{"formula": "Sr2ZrPbO6", "sg": "Fm-3m", "xc": "r²SCAN", "formation energy [eV per atom]": -2.7}
{"formula": "HfZrGe2O8", "sg": "Amm2, #38", "xc": "r²SCAN", "formation energy [eV per atom]": -2.6}
{"formula": "WTiMo2Te8", "sg": "Pmm2", "xc": "r²SCAN", "remark": "doubtful: it includes the strain energy of another functional's geometry", "formation energy [eV per atom]": -0.3}
{"formula": "WSe3 (tungsten triselenide)", "sg": "P4/ncc, #130", "xc": "r²SCAN", "formation energy [eV per atom]": -0.2}
{"formula": "Bi3SbTe6", "sg": "R3m", "xc": "PBE+D3(BJ)", "formation energy [eV per atom]": -0.2}
{"formula": "TaVC2", "sg": "R-3m, #166", "xc": "PBE", "formation energy [eV per atom]": -0.5}
{"formula": "ordered Sn0.25Si0.75O2", "sg": "C2, #5", "xc": "revTPSS", "remark": "doubtful: it includes the strain energy of another functional's geometry", "formation energy [eV per atom]": -2.5}
{"formula": "AgSbS2 (silver antimony sulfide)", "sg": "R3m, #160", "xc": "PBE", "formation energy [eV per atom]": -0.1, "measured": "AgSbS2 (phase not stated): formation enthalpy -103 kJ/mol (298 K, EMF)"}
{"formula": "ordered GeS0.5Se0.5", "sg": "Pmn21, #31", "xc": "optB88-vdW", "formation energy [eV per atom]": -0.4}
{"formula": "Si2CO6", "sg": "C222", "xc": "r2SCAN+D3(BJ)-ATM", "formation energy [eV per atom]": -2.3}
{"formula": "Mn2Fe3Co3", "sg": "Pmm2, #25", "xc": "MACE-MPA-0 (machine-learned potential)", "formation energy [eV per atom]": 0.0}
{"formula": "Sr2HfTiO6", "sg": "P4/mbm", "xc": "SevenNet-0 (machine-learned potential)", "formation energy [eV per atom]": -3.3}
{"formula": "HfZrTaNbS8", "sg": "P2/m, #10", "xc": "PET-MAD-S 1.6 (machine-learned potential)", "remark": "doubtful: it includes the strain energy of another functional's geometry", "formation energy [eV per atom]": -1.5}
{"formula": "ordered Zr0.75Ti0.25Se2", "sg": "Amm2, #38", "xc": "SevenNet-0 (machine-learned potential)", "formation energy [eV per atom]": -1.2}
{"formula": "Ag2AlGaS4", "sg": "I-4, #82", "xc": "MS2", "formation energy [eV per atom]": -0.7}
{"formula": "RuIr2NbO8", "sg": "Cmm2, #35", "xc": "PBE", "remark": "doubtful: it includes the strain energy of another functional's geometry", "formation energy [eV per atom]": -1.3}